AgAlS2 [Pna21], Cl substituting for S (site 2 of 2), 1 in 16 by r²SCAN -> a-axis length 6.613 angstrom, unit-cell edge length b 8.123 angstrom, c lattice constant 6.519 angstrom, average bond length at the dopant site (4 nearest neighbors) 2.849 angstrom, volume change per atom 2.701 %
SnGe$_6$ [P-1] by GGA-PBEsol -> a-axis length 4.103 angstrom, unit-cell edge length b 9.171 angstrom, c lattice constant 10.05 angstrom
zircon-type hafnium(IV) silicate by r²SCAN -> a-axis length 6.556 angstrom, c lattice constant 5.966 angstrom [experiment: a = 6.58, c = 5.98 Å (hafnon, zircon type, X-ray diffraction)]
Al$_3$GaP$_3$As [Amm2] by r²SCAN -> a-axis length 3.904 angstrom, unit-cell edge length b 7.804 angstrom, c lattice constant 11.03 angstrom
Zn$_7$MgS$_5$Se$_3$ [Cm] by r²SCAN -> a-axis length 26.43 angstrom, unit-cell edge length b 3.907 angstrom, c lattice constant 6.767 angstrom
BiPd$_4$Pt [C2/m] by r²SCAN -> a-axis length 4.944 angstrom, unit-cell edge length b 8.585 angstrom, c lattice constant 4.903 angstrom, mass density 13.96 g/cc, mean NN distance 2.828 angstrom, cell angle beta (conventional cell) 108.5 °
SbScO$_3$ [R3m] by HSE06 -> a-axis length 5.854 angstrom, c lattice constant 7.519 angstrom, mass density 4.794 g/cc, mean NN distance 2.008 angstrom, mean separation ⟨d⟩ between scandium and its 6 closest neighbors 2.144 angstrom
CuLa$_3$SiS$_7$ [P6$_3$], Te$_{S}$ center (site 2 of 3), 1-in-14 replacement by r²SCAN -> a-axis length 10.42 angstrom, c lattice constant 5.947 angstrom, average nearest-neighbor distance at the doped site 2.505 angstrom, volume change per atom 3.173 %